[LAK on r²SCAN geometries] a-InGaZnO₄ (cooling rate 270 K/ps), O atom (bonded to 1 In, 1 Ga and 2 Zn at 1.89 to 2.15 Å), quenched structure 7, no defects (remark: such values missed their lab check; a learned potential made the glass): ¹⁷O quadrupolar coupling constant C_Q = -3.13 MHz